Crystal & Space group & Functional & Result \\
\hline
MgAl2Si6O16 & P1 & r²SCAN & volume 14 Å³/atom \\
tetragonal Au$_2$Ca$_5$Ge & I4/mcm, #140 & r²SCAN & field gradient Vzz (Ge) 2.28 ×10²¹ V/m²; field gradient's asymmetry (Ge) 0.00; quadrupole coupling size (Ge) 10.8 MHz; highest NQR line (Ge) 1.80 MHz \\
tetragonal InZn$_2$Au$_2$ & I4/mmm, #139 & r²SCAN & quadrupole coupling size (In) 109 MHz; highest NQR line (In) 18.1 MHz \\
orthorhombic AlCoCu$_2$Sr$_2$O$_7$ & Ima2, #46 & r²SCAN+U & density 5.22 g/cm³ \\